Calculated properties

DFT-PBEsol predicts that rocksalt CaO with 4 Ca replaced by Zn in a supercell of 16 formula units (stress-free P1 structure, one SQS configuration, axes of the pseudocubic cell with a ≤ b ≤ c) (remark: the same calculation in r2SCAN+rVV10 missed its lab check; functionals give different space groups) has a frequency of the soft mode polarized along a of 103 cm-1, a frequency of the b-polarised soft phonon of 67 cm-1, a polar soft-mode frequency ω_SM along c of 81 cm-1, a proportion of the ionic dielectric response along a arising from the soft phonon of 0.14, a Δε_soft/ε_ion along b of 0.28 and a proportion of the ionic dielectric response along c arising from the soft phonon of 0.13.